[HSE06 hybrid DFT] monoclinic Sc₆GeC₂S₃ (C2/m, No. 12): calculated band gap E_g = 0.0 eV
[r2SCAN meta-GGA] Ag5AlF8 (I-4): calculated band gap E_g = 0.9 eV
[r2SCAN+U] trigonal K₃Fe(PO₄)₂ (P-3m1, No. 164): calculated band gap E_g = 2.1 eV
[HSE06 hybrid DFT] monoclinic Rb₃HoSb₂Te₆ (C2/m, No. 12) (remark: 4f levels left out): calculated band gap E_g = 1.9 eV
[HSE06 hybrid DFT] rhombohedral MgTi₄Se₈ (R-3m, No. 166): calculated band gap E_g = 0.1 eV
[HSE06 hybrid DFT] monoclinic Na₂MgZrTe₄ (P2/m, No. 10): calculated band gap E_g = 0.7 eV
[HSE06 hybrid DFT] monoclinic C₁₈H₃₀O₂₄Zn₃ (C2, No. 5): calculated band gap E_g = 4.4 eV
[HSE06 hybrid DFT] monoclinic K₃Sm₂HoTe₆ (C2/m, No. 12) (remark: 4f levels left out): calculated band gap E_g = 1.9 eV
[r2SCAN meta-GGA] triclinic La₃IrGa (P-1, No. 2): calculated band gap E_g = 0.0 eV
[HSE06 hybrid DFT] triclinic CeS₂I₂ (P-1, No. 2): calculated band gap E_g = 1.7 eV
[r2SCAN meta-GGA] orthorhombic NbPdAu (Pnma, No. 62): calculated band gap E_g = 0.0 eV
[HSE06 hybrid DFT] monoclinic K₂TiSe₃ (C2/c, No. 15): calculated band gap E_g = 1.8 eV
[HSE06 hybrid DFT] monoclinic LiSn₂SbTe₄ (P2/m, No. 10): calculated band gap E_g = 0.0 eV
[HSE06 hybrid DFT] rhombohedral Zr₂N (R-3m, No. 166): calculated band gap E_g = 0.0 eV
[r2SCAN+rVV10] Rb2AgI3 (Pnma): calculated band gap E_g = 3.1 eV
[HSE06 hybrid DFT] orthorhombic Cu₅PSe₄Cl₂ (Amm2, No. 38): calculated band gap E_g = 1.8 eV
[HSE06 hybrid DFT] monoclinic Li₃Mg₂BrO₆ (C2/m, No. 12): calculated band gap E_g = 3.4 eV
[HSE06 hybrid DFT] triclinic C₇H₃Cl₂NO₄ (P-1, No. 2): calculated band gap E_g = 3.4 eV
[r2SCAN+rVV10] C9H11Cu2N15 (P-1): calculated band gap E_g = 1.4 eV
[HSE06 hybrid DFT] Na3U2TiN6 (C2/m): calculated band gap E_g = 1.9 eV
[HSE06 hybrid DFT] orthorhombic BaTe₅ (Cmmm, No. 65): calculated band gap E_g = 0.0 eV
[r2SCAN meta-GGA] orthorhombic HoPt₂Si (Pnma, No. 62) (remark: 4f levels left out): calculated band gap E_g = 0.0 eV
[HSE06 hybrid DFT] triclinic LiFeHP₂O₇ (P-1, No. 2): calculated band gap E_g = 4.3 eV
[HSE06 hybrid DFT] AgBiZnF6 (P-31c): calculated band gap E_g = 4.6 eV
[HSE06 hybrid DFT] tetragonal In₂BiSb (I-42d, No. 122): calculated band gap E_g = 0.0 eV
[HSE06 hybrid DFT] tetragonal Na₅Pr₄Si₄O₁₆F (I-4, No. 82) (remark: 4f levels left out): calculated band gap E_g = 6.2 eV
[HSE06 hybrid DFT] orthorhombic holmium sesquiselenide (Fddd, No. 70) (remark: 4f levels left out): calculated band gap E_g = 2.0 eV
[r2SCAN meta-GGA] tetragonal NaCd₂InO₄ (I-42m, No. 121): calculated band gap E_g = 1.0 eV
[HSE06 hybrid DFT] rhombohedral K₂NiRh₃F₁₂ (R-3m, No. 166): calculated band gap E_g = 0.0 eV
[HSE06 hybrid DFT] monoclinic Cs₂MoO₂S₂ (P2₁/c, No. 14): calculated band gap E_g = 3.3 eV
[HSE06 hybrid DFT] Mn3Fe2Sb(PO4)6 (P1): calculated band gap E_g = 1.7 eV
[r2SCAN+rVV10] triclinic CsAs₂Se₄ (P-1, No. 2): calculated band gap E_g = 1.4 eV